First-principles data

1. reactant complex of the gas-phase addition Mo((CH3)3CN)2Cl2 + NH3 → Mo((CH3)3CNH)((CH3)3CN)(NH2)Cl2, singlet: PBE0-D3(BJ)//ωB97X-D3(BJ) (remark: not checked against measurements) enthalpy relative to the separated reactants at 298 K -64.5 kJ mol⁻¹
2. Ga-Zn-O in the amorphous phase (Ga:Zn at. ratio 2:1), O atom (of a hydroxyl; neighbours Ga at 1.84 Å (which has 4 O), Ga at 1.93 Å (5 O); H at 1.008 Å; 1.01 Å from the defect) at interstitial H (charge +1; as a hydroxyl; nearest metals Ga at 2.3 Å, Ga at 2.5 Å, Ga at 2.5 Å, Ga at 2.7 Å and Zn at 2.8 Å): r²SCAN with a full core hole (remark: such values missed their lab check; a learned potential made the glass; includes a lasting rearrangement of the glass) E_onset(with defect) − E_onset(without defect) for the same atom's O K-edge absorption 1.60 eV, centre-of-gravity shift of the O K-edge absorption spectrum with respect to the same atom in the defect-free cell 1.08 eV